{"formula": "hexagonal Ni₄PtSn", "sg": "P6/mmm", "xc": "r2SCAN", "magnetic moment [Bohr magnetons per atom]": 0.35}
{"formula": "monoclinic Ba₂ScPuS₆", "sg": "P2₁/c", "xc": "r2SCAN+rVV10", "energy above the convex hull [meV atom⁻¹]": 68, "atomisation energy per atom [eV/atom]": 5.16, "density ρ [g cm⁻³]": 4.92, "ΔEf with SOC [eV/atom]": -2.102}
{"formula": "Ta2MnB2", "sg": "P4/mbm", "xc": "r2SCAN", "magnitude of the Mn quadrupole coupling constant [MHz]": 33.1, "Mn NQR frequency ν_NQR (highest line) [MHz]": 9.92, "Vzz(B) [×10²¹ V/m²]": -0.26, "EFG asymmetry (B)": 0.31, "magnitude of the B quadrupole coupling constant [MHz]": 0.259, "B NQR frequency ν_NQR (highest line) [MHz]": 0.131}
{"formula": "Ba2AsSe5", "sg": "Cm", "xc": "r2SCAN+rVV10", "plasma energy [eV]": 2.81, "root-mean-square Fermi velocity [×10⁵ m/s]": 6.55, "λ × ρ0 [×10⁻¹⁶ Ω m²]": 41.9, "smallest principal plasma frequency [eV]": 0.58, "maximum plasma frequency [eV]": 4.75, "figure of merit ρλ along the optimal transport axis [×10⁻¹⁶ Ω m²]": 14.8}
{"formula": "orthorhombic Mg₅Pt₆Ag", "sg": "Immm", "xc": "r2SCAN", "Fermi-level density of states g(EF) in the presence of SOC [per eV per atom]": 0.26}
{"formula": "tetragonal ordered Ba₀.₇₅Sr₀.₂₅B₆", "sg": "P4/mmm", "xc": "r2SCAN", "remark": "metallic, and in good metals electrons carry most of the heat", "Pugh's ratio B/G": 1.13, "longitudinal wave velocity [km s⁻¹]": 8.95, "shear wave velocity [km s⁻¹]": 5.70, "average sound velocity [km s⁻¹]": 6.27, "Debye temperature θD [K]": 840, "theoretical minimum κL [W/m·K]": 2.3}
{"formula": "rhombohedral KTbTeSe", "sg": "R3m", "xc": "r2SCAN+rVV10", "ΔE(VB1–VB2) [eV]": 0.00}
{"formula": "hexagonal Zr₄InAsN₂", "sg": "P6̄m2", "xc": "r2SCAN", "wavelength of the reflectance dip [nm]": 490, "reflectance at the dip [%]": 49}
{"formula": "C18H10Cd2N4O12", "sg": "C2/m", "xc": "r2SCAN+rVV10", "Vzz(Cd) [×10²¹ V/m²]": -4.69, "EFG asymmetry (Cd)": 0.91}
{"formula": "triclinic NiMo₃S₄", "sg": "P1̄", "xc": "r2SCAN", "mean Bader charge on nickel atoms [e]": 0.60, "mean Bader charge on molybdenum atoms [e]": 0.99, "mean Bader charge on sulfur atoms [e]": -0.89}
{"formula": "rhombohedral Sc₂VCo₃", "sg": "R3̄m", "xc": "r2SCAN", "magnitude of the V quadrupole coupling constant [MHz]": 1.97, "V NQR frequency ν_NQR (highest line) [MHz]": 0.423, "Vzz(Co) [×10²¹ V/m²]": 5.08, "EFG asymmetry (Co)": 0.19, "magnitude of the Co quadrupole coupling constant [MHz]": 51.6, "Co NQR frequency ν_NQR (highest line) [MHz]": 11.0}
{"formula": "tetragonal Ag₅Zn₂Sn", "sg": "I4/mmm", "xc": "r2SCAN", "avg. Bader vol. (Ag) [Å3]": 18.1, "avg. Bader vol. (Zn) [Å3]": 14.7, "avg. Bader vol. (Sn) [Å3]": 19.2}